Q: What does r²SCAN with HSE06 band edges give for Nb_Ti in Ruddlesden–Popper NaNdTiO4 (P4/nmm, tetragonal) (remark: The perfect crystal gains by a distortion that a defect or a carrier set off in another calculation, so it is probably unstable at 0 K, and these numbers are for the undistorted form)?
A: The unpaired-spin count for q = +1 is 0.00 and the unpaired-spin count for q = 0 is 1.

Task: estimate the r²SCAN with HSE06 band edges result for V on Ti's site in TiSn2O4 (P42/mbc).
Answer: unpaired-spin count for q = +1 0.00, unpaired-spin count for q = 0 1 and unpaired-spin count for q = -1 2

Q: What does r²SCAN+rVV10 with HSE06 band edges give for Ni_Pt in rubidium hexachloroplatinate (Rb2PtCl6) (Fm-3m, cubic) (remark: further charges may be stable)?
A: The unpaired-spin count for q = 0 is 0.00, the unpaired-spin count for q = -1 is 1 and the unpaired-spin count for q = -2 is 2.

Q: What does r²SCAN+rVV10 with HSE06 band edges give for N_Se in Ba2AsSe3Br (Pnma, orthorhombic) (site 8d at 0.21 0.0 0.42)?
A: The unpaired-spin count for q = +1 is 0.00, the unpaired-spin count for q = 0 is 1 and the unpaired-spin count for q = -1 is 0.00.